Crystal, Case, Method, Remark, "Solute segregation energy, referenced to a substitutional site in bulk Mo (negative values favour segregation) [eV]"
Mo Σ5 (001) twist GB (bcc) with Ru, "Mo substitutional site, 0.4 Å off the boundary plane, 1 solute/0.99 nm²", r²SCAN, this method missed its lab check, -1.13